Simulation summary

(010) Au$_{4}$Cu$_{5}$Zn surface in C2/m, 7.7-Å-thick slab / HSEsol / work function 4.68 eV
Ni$_{5}$GeAs$_{2}$, slab cut parallel to the (001) plane, ~11 Å thick, indexed on the ordered crystal's axes, outermost As replaced by P / DFT (LDA) / work function 5.37 eV
LaYInGa, (110) film, about 8 Å thick, with Tl for the outermost In / MGGAC / work function 3.53 eV
Si2Te, neutral Si vacancy (next to 2 Si and 2 Te) in a sheet, 24-atom cell / optB86b-vdW (remark: doubtful) / work function 4.26 eV